Computed values

compound  symmetry  method  result
YPtP  P6_3/mmc  r²SCAN  average Bader charge of Y 1.87 e; average Bader charge of Pt -1.14 e; average Bader charge of P -0.72 e
RbTl2CrBr6  R-3  r2SCAN+U+rVV10  m* of holes parallel to the (001) plane 1.2 mₑ; c-axis hole effective mass 2.5 mₑ
InSn5Se6  C2/m  r2SCAN+rVV10  unscreened Drude plasma frequency ħω_p 2.83 eV; lowest principal unscreened plasma frequency 2.66 eV; lowest plasmon energy 15.40 eV; solar energy absorption of an opaque layer 45 %; visible light transmittance of a 10 nm film 12 %; spectral extent of optical hyperbolicity 0.00 eV
La3Cu2Ag2  C2/m  r²SCAN  stiffness coefficient c11 75.2 GPa; stiffness coefficient c12 54.2 GPa; stiffness coefficient c13 44.3 GPa; stiffness coefficient c22 67.6 GPa; stiffness coefficient c23 49.8 GPa; stiffness coefficient c33 76.5 GPa
Sb4Te2S  R-3m  r2SCAN+rVV10  number of electrons in occupied 5p states per Te atom 4.2; occupied Te 5p band center relative to the Fermi level -3.36 eV; number of electrons in occupied 3p states per S atom 4.6; occupied S 3p band center relative to the Fermi level -3.87 eV
La3Y2In3  Immm  r²SCAN  magnetic moment per atom 0.00 μ_B/atom
Ta4GeB3  P6_3/mmc  r²SCAN  average Bader charge of Ta 1.45 e; average Bader charge of Ge -0.88 e; average Bader charge of B -1.63 e
Hf5ZrZn6  Immm  r²SCAN  imaginary dielectric function ε2 (interband only) at 0.5 eV 42; imaginary dielectric function ε2 (interband only) at 0.75 eV 37; imaginary dielectric function ε2 (interband only) at 1 eV 29; imaginary dielectric function ε2 (interband only) at 1.25 eV 24; imaginary dielectric function ε2 (interband only) at 1.5 eV 27; imaginary dielectric function ε2 (interband only) at 2 eV 27
TaVW  Imma  r²SCAN  mean Bader atomic volume of tantalum 16.4 Å3; mean Bader atomic volume of vanadium 11.5 Å3; mean Bader atomic volume of tungsten 20.3 Å3
Ca12Ni6In  Im-3  r²SCAN  saturation magnetisation μ_0M_s 0.056 T; spin polarization ratio at the Fermi level -26 %
Ce2Si2IBr  P3m1  r2SCAN+rVV10  absolute value of the spin moment μS at the Ce site (SOC included) 0.92 Bohr magnetons
SrPtAs2  P2/m  r²SCAN  DOS at the Fermi level (SOC included) 0.11 per eV per atom
Y2CuAl  P4/mmm  r²SCAN  Vzz at the Y nucleus -0.86 ×10²¹ V/m²; asymmetry parameter η of the Y EFG tensor 0.00; Vzz at the Cu nucleus 0.34 ×10²¹ V/m²; asymmetry parameter η of the Cu EFG tensor 0.00; magnitude of the Cu quadrupole coupling constant 1.81 MHz; highest ν_NQR(Cu) 0.907 MHz
CdMn3Br8  R-3m  r2SCAN+U+rVV10  average on-site plus induced spin moment μs per Mn 5 Bohr magnetons
bcc elemental tin  -  r²SCAN  N_5s(EF) of Sn in states/(eV·Sn atom) 0.073; N_5p(EF) of Sn in states/(eV·Sn atom) 0.46
NiAuSe2  P2_1/m  r²SCAN  volume 20.5 Å3/atom